| Compound | Case | Method | Ga(central)–O(leaving) Wiberg index | IAO partial charge of the central Ga [e] | IAO charge on the leaving O [e] |
|---|---|---|---|---|---|
| transition state in the aqueous cleavage of the Ga-O bond of Ga(OH)2(H2O)-OSn(OH)3 (a cluster model of an oxide of In, Ga, Zn or Sn, such as IGZO or ITO) by acid hydrolysis with H3O⁺ | 3 further explicit waters, etchant at 1 mol/L, hydrolysis; at this point: Ga-O breaks and H transfer | ωB97M-V/SMD//B3LYP-D4 | 0.15 | 1.34 | -0.86 |
| the third transition state in the aqueous cleavage of the Ga-O bond of Ga(OH)2(H2O)-OSn(OH)3 (a cluster model of an oxide of In, Ga, Zn or Sn, such as IGZO or ITO) by HF2⁻ | 3 further explicit waters, etchant at 1 mol/L, a path on which the metal first binds the new group; at this point: Ga-O breaks | ωB97M-V/SMD//B3LYP-D4 | 0.13 | 1.40 | -0.89 |